Simulation summary

r²SCAN shifted to the HSE06 gap gives triclinic KAlSn2F8 [P-1] an absorption threshold for vertical transitions at α = 1 μm⁻¹ of 5.23 eV, a calculated blueshift of the absorption onset from the bandgap of 0.22 eV, an absorption threshold for vertical transitions at α = 10 μm⁻¹ of 5.53 eV, a 589 nm absorption coefficient due to k-conserving transitions of 0.00 per μm and an ideal solar cell efficiency η (thickness L = 0.5 μm, direct absorption) of 0.0 %. r²SCAN shifted to the HSE06 gap gives K2Cu3PdF12 [C2] an absorption threshold for vertical transitions at α = 1 μm⁻¹ of 3.17 eV, a calculated blueshift of the absorption onset from the bandgap of 0.00 eV, an absorption threshold for vertical transitions at α = 10 μm⁻¹ of 3.18 eV, a 589 nm absorption coefficient due to k-conserving transitions of 0.00 per μm and an ideal solar cell efficiency η (thickness L = 0.5 μm, direct absorption) of 2.9 %.